Computed values

With HSE06+D3, we obtain for BeSe (beryllium selenide) in P4/nmm (uniaxial [100] strain of -0.5%) a softest optical mode frequency at q = 0 (negative if unstable) of 136.9 cm^-1.
With rVV10, we obtain for ZrPtS3Te in P3m1 (-1% biaxial strain in the (0001) plane) a softest optical mode frequency at q = 0 (negative if unstable) of 27.92 cm^-1.